Computed values

Compound; Symmetry; Theory; Remark; Result
CdZnSi₂SbP₃; P1; r²SCAN; -; "direction-averaged hole mass mh (harmonic mean) 0.238 m_e; formation energy referenced to the I4̄ phases of CdZnSi₂P₄ and CdZnSi₂Sb₄ 41.91 meV per atom"
K2Ag2SeTe; P-6m2; r²SCAN; doubtful: the gap is so narrow that the bands may be inverted; direction-averaged hole mass mh (harmonic mean) 0.176 m_e
K₂NaH₃F₆; C2/m; GGA-PBEsol; doubtful; direction-averaged hole mass mh (harmonic mean) 6.327 m_e
GaRhF₆; R3̄; r2SCAN+SOC; doubtful; direction-averaged hole mass mh (harmonic mean) 7.890 m_e